Calculated properties

Task: estimate the LAK on r2SCAN geometries result for an O atom (bonded to 2 In and 1 Ga; to 3 In and 1 Zn without the defect; 2.13 Å from the defect) at an O vacancy (charge +2; the missing O was bonded to 3 In and 1 Ga; nearest metals In at 1.7 Å, Ga at 2.5 Å, In at 2.5 Å, In at 2.6 Å and Zn at 3.0 Å) in low-density a-InGaZnO4 (ρ = 5.53 g/cm³) (remark: such values missed their lab check; a learned potential made the glass; includes a lasting rearrangement of the glass).
Answer: ¹⁷O quadrupolar coupling constant C_Q 2.12 MHz